Crystal; Symmetry; Case; Method; Remark; ΔEf [eV]
Mo6PtAl; P-4m2; O(i)[0], 32-atom supercell, elemental reference states; vdW-DF-C09; doubtful: it includes the strain energy of another functional's geometry; -0.30
Dion–Jacobson CsBa2Nb3O10; -; V(O)[0] (site 4 of 4), 32-atom supercell, elemental reference states; DFT-r2SCAN; -; 6.12
Y8Ge5Te; I-4; Te(i)[0], 28-atom supercell, elemental reference states; DFT-HSE06; doubtful: it includes the strain energy of another functional's geometry; 0.65
WMo3N2; P-4m2; neutral Mo vacancy (site 2 of 3), 24-atom cell, from the pure elements; MACE-MPA-0 (machine-learned potential); -; 1.17
Sr2Zn4Ga3Ge; C222; neutral Zn vacancy (site 2 of 3), 30-atom cell, from the pure elements; DFT-r2SCAN; -; 1.33
Mg2IrCuO6; R3; neutral Cu vacancy, 40-atom cell, from the pure elements; rev-vdW-DF2; doubtful: it includes the strain energy of another functional's geometry; 2.83
Ba2PdCuP2; P-6m2; V(Pd)[0], 24-atom supercell, elemental reference states; N12; doubtful: it includes the strain energy of another functional's geometry; 1.35
Mg4LaGa3; P4/mmm; V(Ga)[0] (9-fold site), 32-atom supercell, elemental reference states; DFT-HSE06; doubtful: it includes the strain energy of another functional's geometry; 1.80
Ni6InSn; P4/mmm; V(In)[0], 32-atom supercell, elemental reference states; PET-OMat-S (machine-learned potential); -; 2.81
AgGaSe2O8; C2/m; V(Ga)[0], 48-atom supercell, elemental reference states; DFT-PBEsol; -; 6.76
Mo3ReS6Se2; Pmm2; Se(i)[0], 24-atom supercell, elemental reference states; MACE-MPA-0 (machine-learned potential); doubtful: it includes the strain energy of another functional's geometry; 2.96
Sc6RhTe2; P31m; Sc(Te)[0], 27-atom supercell, elemental reference states; DFT-PBEsol; -; 3.34
Ni4Ga3Ge; R3; Ge(Ni)[0] (next to 6 Ga, 1 Ge and 6 Ni), 32-atom supercell, elemental reference states; DFT-HSE06; doubtful: it includes the strain energy of another functional's geometry; 3.05
ordered W0.75Mo0.25Ru3; Pmm2; V(W)[0] (site 3 of 3), 32-atom supercell, elemental reference states; r²SCAN+SOC; doubtful: it includes the strain energy of another functional's geometry; 3.29
TiMo5Al2; R-3m; V(Al)[0], 32-atom supercell, elemental reference states; DFT-HSE06; doubtful: it includes the strain energy of another functional's geometry; -0.38
PbCd5S6; Pm; V(S)[0] (site 4 of 6), 24-atom supercell, elemental reference states; DFT (LDA); doubtful: it includes the strain energy of another functional's geometry; 3.22
Ti3ZnN; P63/mmc; neutral N-on-Zn antisite, 30-atom cell, from the pure elements; DFT-r2SCAN; -; 0.56
As; P-3m1; N(i)[0], 36-atom supercell, elemental reference states; OFR2; doubtful: it includes the strain energy of another functional's geometry; 1.92
AgSn2GeAs4; I-42m; V(Ag)[0], 32-atom supercell, elemental reference states; r²SCAN+rVV10; doubtful: it includes the strain energy of another functional's geometry; -0.17
Ru5Al6; C2/m; V(Al)[0] (6-fold site), in the aluminum-rich limit, using a cell of 33 atoms; MACE-MPA-0 (machine-learned potential); -; 3.40
Cs2KMoF6; Fm-3m; V(Cs)[0], 30-atom supercell, elemental reference states; r²SCAN+rVV10; doubtful: it includes the strain energy of another functional's geometry; 3.27
YNi3AlB; P6/mmm; C(i)[0], 36-atom supercell, elemental reference states; DFT-r2SCAN; -; 1.95
V7Al; Cmmm; Vac(Al)[0], in the aluminum-rich limit, using a cell of 32 atoms; GAM; doubtful: it includes the strain energy of another functional's geometry; 4.04
Ag3BrI2; Cm; neutral O interstitial, 30-atom cell, from the pure elements; DFT-HSE06; doubtful: it includes the strain energy of another functional's geometry; 1.39